DFT results

When Al3 As2 P1 in Imm2, #44 is calculated with r2SCAN0, the computed bandgap energy is 2.98 eV.
When Ga1 Mn1 V1 in I4mm, #107 (+1.5% uniaxial strain along [001], other dimensions held) is calculated with DFT (r2SCAN), the nearest-neighbor distance averaged over all atoms is 2.465 Å, the distance from gallium to the closest atom in its first coordination shell is 2.595 Å and the maximum distance from Ga to its first-shell neighbors is 2.967 Å.
We ran hybrid DFT (HSE06) on Cd2 Hg1 S1 Te2 in Imm2, #44 and found that its computed bandgap energy is 0.89 eV.
When LaZnSi in P63/mmc is calculated with DFT (PBEsol), the product of resistivity and electron mean free path in the ab plane is 14.21 10⁻¹⁶ Ω m², the (ρλ)_c is 19.37 10⁻¹⁶ Ω m², the νH is 0.207, the polycrystalline longitudinal sound velocity is 5.292 km s⁻¹, the aggregate shear-wave velocity VS is 3.216 km s⁻¹ and the Debye temperature ΘD from the average sound velocity is 379.1 K.